Calculated properties

When the tungsten titanium oxide WTiO4 (Cmmm, No. 65) (-1% isotropic strain within the (010) plane) is calculated with GGA-PBE, the density of states N(E) averaged over approximately EF ± 0.2 eV is 0.601 states/eV per atom, the total energy per atom referenced to zero strain is 4.508 meV per atom and the average in-plane stress (σxx + σyy)/2 (tensile > 0) is -6.311 GPa.